Simulation summary

* trigonal Ba3MgGe2O8 (#164): HSE06 calculated lowest direct bandgap 5.96 eV, calculated E_gap with SO coupling 5.83 eV
* orthorhombic TlCuZrSe3 (#63): HSE06 calculated lowest direct bandgap 1.09 eV, calculated E_gap with SO coupling 0.99 eV, calculated minimum direct band gap with spin-orbit coupling 1.04 eV
* cubic Cs2NaFeF6 (#225): GW (G0W0@r2SCAN) calculated lowest direct bandgap 6.47 eV, calculated E_gap with SO coupling 6.46 eV, quasiparticle residue at the top of the valence band 0.79, quasiparticle renormalization factor Z at the CBM 0.71
* TiF3 (Cmmm): GW (G0W0@HSE06) calculated lowest direct bandgap 5.37 eV, calculated E_gap with SO coupling 5.31 eV, quasiparticle residue at the top of the valence band 0.80, quasiparticle renormalization factor Z at the CBM 0.80